| compound | symmetry | system | method | result |
|---|---|---|---|---|
| SrMn₂As₂ | I4/mmm | - | r2SCAN | total magnetic moment per atom 0.00 Bohr magnetons per atom |
| hematophanite-type Pb₄Fe₃O₈Br | - | - | r2SCAN+U | shortest Fe–O bond length 1.86 Å; shortest Pb–O bond length 2.41 Å; shortest Pb–Br bond length 3.44 Å |
| SrCaLaSbO₆ | Pc | temp. 600 K | r2SCAN | κL 1.8 W/m·K; κ_lat without phonon-isotope scattering 1.8 W/m·K; phonon thermal conductivity κph in grains of size 100 nm 1.5 W/m·K; phonon thermal diffusivity Dph 0.65 mm²/s; constant-volume heat capacity 2.76 MJ/(m³ K); heat-capacity-weighted anharmonic phonon linewidth as a percentage of frequency 5.9 |
| Ni₂FePdO₆ | R3 | - | r2SCAN+U | average on-site force constant of Ni 240 N/m; average on-site force constant of Fe 204 N/m; average on-site force constant of Pd 523 N/m; average on-site force constant of O 196 N/m |